VZn3Pt5 [Imm2] by HISS (remark: doubtful: it relaxed to a cell whose proportions differ from the given one's by over 8%) -> D(E) averaged from about 0.4 eV below to about 0.4 eV above EF 0.382 states/eV per atom, ΔE_mix vs. I4/mmm VZn8 and I4/mmm VPt8 -326.3 meV/atom